DFT results

formula  space group  case  theory  calculated energy band gap [eV]
TaSc2C2  C2/c, #15  biaxially strained by -3% in the (001) plane, cell otherwise fixed  DFT (PBEsol)  0.00
ordered TaReS0.5Te3.5  P3m1, #156  fixed V2Re2STe7 cell  hybrid DFT (HSE06)  0.00
Ta2TiGe2  P4/mbm, #127  shear strain of +4.5% between the [001] and [100] directions  DFT (r2SCAN)  0.00
Te2SeSO8  Cm, #8  uniaxially strained by +1% along [010]  evGW0@r2SCAN  4.62
C4H7BrClNS2  Cc, #9  -  hybrid DFT (HSE06)  3.53
Fe2B3  Cmcm, #63  -  hybrid DFT (HSE06)  0.00
WV3Si2C6  P3m1, #156  P3m1 ordering, 0% unlike pairs  DFT (PBEsol)  0.00
CuNCO  P21/m, #11  +1.5% isotropic strain within the (001) plane  GW (G0W0@HSE06)  5.29
InGaAsSb  P4/mmm  at 1 GPa  r2SCAN+rVV10  0.00
U3Si2Ge2  I4/mmm, #139  -  PBEsol+SOC  0.00
CaAsS3  R-3  on the lattice of CaPS3  r2SCAN+D3(BJ)  2.34
Cu2TiIn3O6  C2/m, #12  -  PBEsol+DMFT  0.00